attack of the HO2⁻ anion on the Si-N bond of the silicon nitride model cluster Si(OH)2F-NHSiH3 in aqueous solution, cleaving it with the O-O bond of the anion preserved, with 3 extra explicit water molecules and 1 M etchant, via an associative route / r2SCAN-D4/SMD//B3LYP-D4 (remark: this method missed its lab check; the change with temperature is unreliable; ωB97M-V's Si-N barriers are far below those from measured etch rates) / log10 of the Eyring rate constant per bond (s⁻¹) at 80 °C and 1 M etchant 7.8
oxidative attack of H2O2 on the Ge–Si bond of the GeH2(SiH3)–SiH3 cluster model of SiGe in water, microsolvated by 6 additional H2O, c(etchant) = 1 mol/L, oxidation in multiple steps / r2SCAN-D4/SMD//B3LYP-D4 (remark: this method missed its lab check; the change with temperature is unreliable; a lower path may exist; ωB97M-V's barriers for Ge and SiGe are far above those from measured etch rates) / log10 of the Eyring rate constant per bond (s⁻¹) at 80 °C and 1 M etchant -4.0
SiH(OH)2-GeH3 + NH4⁺/F⁻ (aqueous Si–Ge cleavage, SiGe cluster model), 3 additional explicit water molecules, 1 M preassociated etchant, associative pathway / ωB97M-V/C-PCM//B3LYP-D4 (remark: this method missed its lab check; the change with temperature is unreliable; ωB97M-V's barriers for Ge and SiGe are far above those from measured etch rates) / decadic logarithm of the Eyring–Polanyi rate per bond in s⁻¹ at 80 °C with the pre-formed etchant complex at 1 mol dm⁻³ 6.6
oxidation of the Si-H bond of SiH3-H by H2O2 in aqueous HF, concerted oxidation pathway, 3 extra explicit waters, 1 mol L⁻¹ pre-associated etchant / PBE0-D3(BJ)/SMD//B3LYP-D4 (remark: this method missed its lab check; the change with temperature is unreliable) / decadic logarithm of the Eyring–Polanyi rate per bond in s⁻¹ at 80 °C with the pre-formed etchant complex at 1 mol dm⁻³ -6.9